initially unpassivated aluminum (111) surface with sulfur adsorbed to an areal density of 7.3 atoms/nm², 0.83 nm^2 surface supercell | r²SCAN+rVV10 (remark: a rebuilt layer, which a real surface needn't reach; from a provisional projection) | avg. ICOHP (Al–Al back bonds, intact), before modification, surface Al binding 1 added S -1.90 eV | ICOHP_avg,after of retained Al–Al back bonds for surface Al coordinated by 1 added S -1.87 eV
O vacancy with added 2 H near the interface of SiO2 on the polar faces of 4H-SiC, depth 0.9 Å in a-SiO2 from interface 1, on Si-face 4H-SiC (0001) | HISS (remark: one site in one model; a metastable level in HSE06; the passivant doesn't stay bonded at the defect; the same calculation in HSE06 missed its lab check) | thermodynamic charge-state transition energy (+4/+3) measured from the valence band top of 4H-SiC 0.64 eV | thermodynamic charge-state transition energy (+2/+1) measured from the valence band top of 4H-SiC 2.75 eV
cyclo[CH(CH(CH3)2)CH2CH2CH(CH3)CH2CH2] adsorbed on Ru(10-15) | detailed balance with unit sticking on optB88-vdW//rev-vdW-DF2 (remark: the same calculation in rev-vdW-DF2 missed its lab check on binding energies) | log10 k_des(200 °C) in s⁻¹ 1.9 | log10 k_des(300 °C) in s⁻¹ 4.6 | log10 k_des(400 °C) in s⁻¹ 6.4
4H-SiC, phosphorus dopant on a carbon site (PC), 4H, C(k) site, q = +1, defect concentration 1×10²⁰ cm⁻³, free-carrier scattering neglected, directionally averaged | PBEsol (partly with r²SCAN force constants) + T-matrix and Boltzmann transport (remark: the same calculation in r2SCAN missed its lab check on dopants that give free carriers; the defect's scattering is probably a little low) | phonon thermal conductivity kph at 300 K for a Casimir length of 20 nm 26.0 W m-1 K-1 | phonon thermal conductivity kph at 300 K for a Casimir length of 100 nm 60.3 W m-1 K-1 | phonon thermal conductivity kph at 300 K for a Casimir length of 1000 nm 133 W m-1 K-1
amorphous Si36O75H6 cell representing SiO2 with one OH per six silicon atoms, reaction Si-OH + HF → Si-F + H2O of one molecule with one Si-OH bond, at one 1.61 Å bond picked as typical, with the attacked Si bonded to 4 O, and the leaving O to 1 H and 1 Si at an angle of 124° to the bond, in the product | r²SCAN+rVV10 (remark: the glass is a bond-switching model) | Bader charge on the attacked Si atom 3.28 e | Bader effective charge of the F atom originating from the molecule -0.85 e
zinc blende AlN with Mg on 25% of the cation sites and Ta on 12.5% of the cation sites, stress-free, one quasi-random Al30Mg12Ta6N48 cell | HSE06 on r²SCAN+rVV10 geometries (remark: not checked against measurements) | ΔE relative to wurtzite 96.7 meV per formula unit
cubic CoSi2 (space group Fm-3m, No. 225), CaF2 prototype, tensile axis ∥ [100], all other σij = 0 | r²SCAN (remark: run without spin, though a magnetic state lies lower at the highest stress; past the first instability in r2SCAN) | energy relative to the unstrained structure at 30% tensile strain 321.4 meV per atom | energy relative to the unstrained structure at 32.5% tensile strain 373.7 meV per atom | energy relative to the unstrained structure at 35% tensile strain 429.3 meV per atom | energy relative to the unstrained structure at 37.5% tensile strain 487.7 meV per atom | energy relative to the unstrained structure at 40% tensile strain 548.5 meV per atom | energy relative to the unstrained structure at 42.5% tensile strain 611.2 meV per atom
BuSH adsorbed on amorphous HfO2 with 6.7 OH per nm², undissociated, 0.84 molecules/nm² | r²SCAN+rVV10 (remark: one small patch, and a learned potential made the glass) | substrate deformation energy E_def,sub 0.13 eV | adsorbate distortion energy 0.05 eV | interaction energy between the deformed adsorbate and the deformed surface -1.27 eV | nonlocal dispersion contribution to the adsorption energy -0.53 eV
gaseous InCl2(PH3), name: dichloro(phosphine)indium | binary-encounter-Bethe (BEB) theory on Hartree-Fock orbitals with an ωB97M-V threshold (remark: not checked against measurements) | total electron impact ionisation cross-section at 70 eV 14.8 Å² | total electron impact ionisation cross-section at 100 eV 14.2 Å² | total electron impact ionisation cross-section at 200 eV 11.1 Å² | total electron impact ionisation cross-section at 500 eV 6.47 Å² | total electron impact ionisation cross-section at 1000 eV 3.93 Å²
Sc(CH3C(O)CHC(CH2)O) fragment adsorbed on the (111) surface of Al3Sc terminated by both aluminum and scandium | rev-vdW-DF2 | maximum C-O bond length within the adsorbate 1.36 Å
the reaction Ru(C6H6)* → Ru(cyclo[CCHCHCHCHCH])* + H* on Al-terminated RuAl(100) | harmonic transition-state theory on r²SCAN+rVV10//rev-vdW-DF2 (remark: the same calculation in rev-vdW-DF2 missed its lab check on barriers) | log10(k1/s⁻¹), forward step, T = 200 °C -10.9 | log10(k1/s⁻¹), forward step, T = 300 °C -6.8 | log10(k1/s⁻¹), forward step, T = 400 °C -3.9 | log10 of the reverse reaction rate per site in s⁻¹ at unit coverages and 300 °C 3.5
zincblende SiGe, tungsten interstitial (W_i), ordered compound, not a random alloy, M_tot(q = +1) = 1 μB, M_tot(q = 0) = 0 μB | HISS (remark: this method missed its lab check) | trap level Et − Ev (+/0) 0.49 eV | trap depth Ec − Et (+/0) 0.86 eV
gas-phase dissociative ionization e⁻ + Ru(EtCp)Me(CO)2 → Ru(EtCp)Me(CO) + CO⁺ + 2 e⁻ | ωB97M-V//ωB97X-D3(BJ) (remark: not checked against measurements) | minimum energy thermochemically required for the reaction at 0 K 16.15 eV
amorphous InGaZnO4 with a low mass density of 4.75 g cm⁻³, O atom (bonded to 2 In and 1 Zn; 3.09 Å from the defect) at an O vacancy holding one H (charge -1; as H on metal; the missing O was bonded to 2 In and 1 Ga; nearest metals Ga at 1.9 Å, In at 2.0 Å, In at 3.1 Å, Zn at 3.1 Å and In at 3.8 Å) | r²SCAN (remark: such values missed their lab check; a learned potential made the glass; it may ionize in a larger cell; metals trap two of the electrons, and in HSE06 such forms are almost never as stable as charge +1) | ¹⁷O NMR quadrupolar coupling parameter C_Q -4.37 MHz | EFG asymmetry parameter η 0.89
otherwise H-terminated Si(001)-(2×1) with rebonded SB steps, reaction Si2H6(g) → Si2H5* + H* (dissociative adsorption) at the two atoms of the upper terrace's last dimer (bare Si and bare Si), periodic surface cell, 4.73 nm² | transition-state theory on HSE06-D3(BJ)//r²SCAN+rVV10 (remark: r2SCAN+rVV10 missed its lab check on barriers; a bare dimer is flat rather than buckled in some state) | log10 of the gas-surface reaction rate in s⁻¹ per free site at a reactant gas pressure of 1 Torr and 400 °C 4.0 | log10 of the gas-surface reaction rate in s⁻¹ per free site at a reactant gas pressure of 1 Torr and 600 °C 3.5 | log10 of the gas-surface reaction rate in s⁻¹ per free site at a reactant gas pressure of 1 Torr and 800 °C 3.2 | log10 of the gas-surface reaction rate in s⁻¹ per free site at a reactant gas pressure of 1 Torr and 1000 °C 3.0 | log10[k(400 °C)/s⁻¹], starting from the adsorbed state 10.1 | log10[k(600 °C)/s⁻¹], starting from the adsorbed state 10.3
interfacial H at coincident Ir(111)/Ti(0001), interfacial solute density of one atom per 1.02 nm², 16:13 surface cells in coincidence at 13.9°, titanium layer strained by 2.7% and 2.7% | r²SCAN (remark: not checked against measurements; an idealized interface, with no sites tried inside the Ti; the interface's composition is only metastable; a lower structure may exist) | lowest segregation energy, referenced to an interstitial site in bulk Ir (negative values favour segregation) -1.90 eV